[PBE0-D3(BJ)//ωB97X-D3(BJ)] gas-phase GaH₂(C₂H₅) + AlH₃ ligand-exchange product complex before dissociation into GaH₃ and AlH₂(C₂H₅), 2S+1 = 1 (remark: not checked against measurements): enthalpy at 298 K with respect to the infinitely separated reactants = -145.5 kJ mol⁻¹
[PBE0-D3(BJ)//ωB97X-D3(BJ)] intermediate of the gas-phase reaction Ru(C2H5)Cp(CO)2 + Si(NH2)(OSiH3)3 → Ru(NHSi(OSiH3)3)Cp(CO)2 + C2H6, singlet, in which the incoming O or N is bound to a CO's carbon; second reactant: a molecular model of an amino group on oxide; surface modeled: silicon oxynitride (remark: not checked against measurements): enthalpy at 298 K with respect to the infinitely separated reactants = 27.9 kJ mol⁻¹
[r²SCAN-D4//ωB97X-D3(BJ)] reactant complex of the gas-phase abstraction Rh(C2H4)2(acac) + O → Rh(CH3C(O)CHC(CH2)O)(C2H4)2 + OH, triplet; acac: acetylacetonate (remark: not checked against measurements): enthalpy at 298 K with respect to the infinitely separated reactants = -145.7 kJ mol⁻¹
[ωB97M-V//ωB97X-D3(BJ)] reactant-complex minimum on the gas-phase potential energy surface for the addition MoO₂Cl₂ + HCOOH → MoO(HCOO)(OH)Cl₂, 2S+1 = 1 (remark: not checked against measurements): enthalpy at 298 K with respect to the infinitely separated reactants = -46.8 kJ mol⁻¹
[PW6B95-D3(BJ)//ωB97X-D3(BJ)] product-side complex of the gas-phase protolysis Ti(N(CH₃)₂)4 + H₂O₂ = Ti(N(CH₃)₂)3(OOH) + HN(CH₃)₂, 2S+1 = 1 (remark: not checked against measurements): enthalpy at 298 K with respect to the infinitely separated reactants = -128.0 kJ mol⁻¹
[ωB97M-V//ωB97X-D3(BJ)] an intermediate of the gas-phase ligand exchange HfF4 + Al(N(CH3)2)3 → Hf(N(CH3)2)F3 + Al(N(CH3)2)2F, singlet, with both the old and the new bonds (remark: not checked against measurements): enthalpy at 298 K with respect to the infinitely separated reactants = -221.0 kJ mol⁻¹
[PW6B95-D3(BJ)//ωB97X-D3(BJ)] reactant-side complex (gas-phase protolysis, TaBr₂F₃ + HF → TaBrF₄ + HBr), 2S+1 = 1 (remark: not checked against measurements): enthalpy at 298 K with respect to the infinitely separated reactants = -31.2 kJ mol⁻¹
[PBE0-D3(BJ)//ωB97X-D3(BJ)] post-reaction complex for the gas-phase silyl transfer HfF₄ + SiHCl₃ → Hf(SiCl₃)F₃ + HF, 2S+1 = 1 (remark: not checked against measurements): enthalpy at 298 K with respect to the infinitely separated reactants = 139.1 kJ mol⁻¹
[r²SCAN-D4//ωB97X-D3(BJ)] the reactant complex of the gas-phase abstraction Ru(cod)(CO)3 + NH2 → Ru(cyclo[CH2CH2CHCHCH2CHCHCH])(CO)3 + NH3, doublet; cod: 1,5-cyclooctadiene (remark: not checked against measurements): enthalpy at 298 K with respect to the infinitely separated reactants = -11.3 kJ mol⁻¹
[ωB97M-V//ωB97X-D3(BJ)] intermediate formed when Rh(CH₃)₂Cl undergoes gas-phase ligand exchange with Al(CH₃)₃ to yield Rh(CH₃)₃ and Al(CH₃)₂Cl, 2S+1 = 1, both reactant-side and product-side bonds present (remark: not checked against measurements): enthalpy at 298 K with respect to the infinitely separated reactants = -181.4 kJ mol⁻¹
[ωB97M-V//ωB97X-D3(BJ)] the reactant complex of the gas-phase protolysis Ti(CH3)Cl3 + CH3OH → Ti(CH3O)Cl3 + CH4, singlet (remark: not checked against measurements): enthalpy at 298 K with respect to the infinitely separated reactants = -45.3 kJ mol⁻¹
[PW6B95-D3(BJ)//ωB97X-D3(BJ)] entrance-channel complex of the gas-phase HfHF₃ + BH₃ → HfH₂F₂ + BH₂F exchange reaction, 2S+1 = 1 (remark: not checked against measurements): enthalpy at 298 K with respect to the infinitely separated reactants = -207.2 kJ mol⁻¹
[r²SCAN-D4//ωB97X-D3(BJ)] reactant complex of the gas-phase oxidative addition Ir(EtCp)(CO) + SiH2Cl2 → Ir(SiH2Cl)(EtCp)Cl(CO), triplet spin state (remark: not checked against measurements; strong spin-orbit coupling is left out): enthalpy at 298 K with respect to the infinitely separated reactants = -31.5 kJ mol⁻¹
[ωB97M-V//ωB97X-D3(BJ)] product complex of the gas-phase ligand exchange SnCl2 + Al(N(CH3)2)3 → Sn(N(CH3)2)Cl + Al(N(CH3)2)2Cl, 2S+1 = 1 (remark: not checked against measurements): enthalpy at 298 K with respect to the infinitely separated reactants = -222.6 kJ mol⁻¹
[PW6B95-D3(BJ)//ωB97X-D3(BJ)] gas-phase ZrCl₄ + GeH₄ ligand-exchange product complex before dissociation into ZrHCl₃ and GeH₃Cl, 2S+1 = 1 (remark: not checked against measurements): enthalpy at 298 K with respect to the infinitely separated reactants = 100.7 kJ mol⁻¹
[PBE0-D3(BJ)//ωB97X-D3(BJ)] gas-phase adduct of RhH(CO)₃ with N₂H₄ preceding oxidative addition to form RhH(NH₂)₂(CO)₃, 2S+1 = 1 (remark: not checked against measurements): enthalpy at 298 K with respect to the infinitely separated reactants = -50.5 kJ mol⁻¹
[r²SCAN-D4//ωB97X-D3(BJ)] entrance-channel complex of the gas-phase WO₂(CH₃)Cl + Al(CH₃)₃ → WO₂(CH₃)₂ + Al(CH₃)₂Cl exchange reaction, 2S+1 = 1 (remark: not checked against measurements): enthalpy at 298 K with respect to the infinitely separated reactants = -74.7 kJ mol⁻¹
[ωB97M-V//ωB97X-D3(BJ)] the reactant complex of the gas-phase ligand exchange TaH2F3 + AlH3 → TaH3F2 + AlH2F, singlet (remark: not checked against measurements): enthalpy at 298 K with respect to the infinitely separated reactants = -132.3 kJ mol⁻¹
[r²SCAN-D4//ωB97X-D3(BJ)] reactant-side complex (gas-phase protolysis, RhH₂Cl + H₂ → RhH₃ + HCl), 2S+1 = 1 (remark: not checked against measurements): enthalpy at 298 K with respect to the infinitely separated reactants = -116.3 kJ mol⁻¹
[r²SCAN-D4//ωB97X-D3(BJ)] an intermediate of the gas-phase ligand exchange Zr(CH3)F3 + Al(CH3)3 → Zr(CH3)2F2 + Al(CH3)2F, singlet, with both the old and the new bonds, off the path (remark: not checked against measurements): enthalpy at 298 K with respect to the infinitely separated reactants = -83.6 kJ mol⁻¹
[r²SCAN-D4//ωB97X-D3(BJ)] the reactant complex of the gas-phase protolysis Ga(C2H5)2(NH2) + NH3 → Ga(C2H5)(NH2)2 + C2H6, singlet (remark: not checked against measurements): enthalpy at 298 K with respect to the infinitely separated reactants = -59.5 kJ mol⁻¹
[ωB97M-V//ωB97X-D3(BJ)] reactant-side complex (gas-phase protolysis, Ir(CH₃O)F₅ + CH₃OH → Ir(CH₃O)₂F₄ + HF), quartet state (remark: not checked against measurements; strong spin-orbit coupling is left out): enthalpy at 298 K with respect to the infinitely separated reactants = -36.5 kJ mol⁻¹
[r²SCAN-D4//ωB97X-D3(BJ)] reactant-side complex (gas-phase protolysis, SiH₃N(CH₃)₂ + CH₃C(O)OH → SiH₃OC(CH₃)(O) + HN(CH₃)₂), 2S+1 = 1 (remark: not checked against measurements): enthalpy at 298 K with respect to the infinitely separated reactants = -40.6 kJ mol⁻¹
[PBE0-D3(BJ)//ωB97X-D3(BJ)] gas-phase adduct of CoCl₂ with N₂H₄ preceding oxidative addition to form Co(NH₂)₂Cl₂, quartet state (remark: not checked against measurements): enthalpy at 298 K with respect to the infinitely separated reactants = -125.0 kJ mol⁻¹
[PW6B95-D3(BJ)//ωB97X-D3(BJ)] reactant-side complex (gas-phase protolysis, AlCl₂F + HF → AlClF₂ + HCl), 2S+1 = 1 (remark: not checked against measurements): enthalpy at 298 K with respect to the infinitely separated reactants = -58.4 kJ mol⁻¹
[PW6B95-D3(BJ)//ωB97X-D3(BJ)] product-side complex in the gas-phase protolytic ligand exchange Rh(CH₃O)F₅ + CH₃OH → Rh(CH₃O)₂F₄ + HF, doublet spin state (remark: not checked against measurements; spin-contaminated; a ground state's spin is unsure): enthalpy at 298 K with respect to the infinitely separated reactants = -151.5 kJ mol⁻¹
[r²SCAN-D4//ωB97X-D3(BJ)] reactant complex of the gas-phase silylation Cu(iPr-amd) + Si2Cl6 → Cu(SiCl3) + SiCl3N(C(CH3)(NCH(CH3)2))(CH(CH3)2), singlet; iPr-amd: N,N'-diisopropylacetamidinate (remark: not checked against measurements): enthalpy at 298 K with respect to the infinitely separated reactants = -139.1 kJ mol⁻¹
[ωB97M-V//ωB97X-D3(BJ)] gas-phase RhCl(CO)₂ + Ga(CH₃)₃ ligand-exchange product complex before dissociation into Rh(CH₃)(CO)₂ and Ga(CH₃)₂Cl, 2S+1 = 1 (remark: not checked against measurements): enthalpy at 298 K with respect to the infinitely separated reactants = -144.2 kJ mol⁻¹
[ωB97M-V//ωB97X-D3(BJ)] the reactant complex of the gas-phase protolysis Ru(acac)2(CO)2 + HCOOH → Ru(HCOO)(acac)(CO)2 + Hacac, singlet; Hacac: acetylacetone (enol), acac: acetylacetonate (remark: not checked against measurements): enthalpy at 298 K with respect to the infinitely separated reactants = -49.7 kJ mol⁻¹
[PBE0-D3(BJ)//ωB97X-D3(BJ)] reactant complex (RC) for the abstraction Ti(CH₃)Cl₃(g) + H(g) → Ti(CH₂)Cl₃(g) + H₂(g), doublet spin state (remark: not checked against measurements): enthalpy at 298 K with respect to the infinitely separated reactants = -1.2 kJ mol⁻¹
[PW6B95-D3(BJ)//ωB97X-D3(BJ)] the reactant complex of the gas-phase ligand exchange RuF5 + Al(CH3)2Cl → RuClF4 + Al(CH3)2F, quartet (remark: not checked against measurements): enthalpy at 298 K with respect to the infinitely separated reactants = -162.8 kJ mol⁻¹
[PBE0-D3(BJ)//ωB97X-D3(BJ) (ωB97X-V for some structures)] product complex of the gas-phase protolysis Co(CH₂CHCH₂)(CO)₃ + (CH₃)₃CNH₂ → Co((CH₃)₃CNH)(CO)₃ + CH₃CHCH₂, 2S+1 = 1 (remark: not checked against measurements): enthalpy at 298 K with respect to the infinitely separated reactants = 62.9 kJ mol⁻¹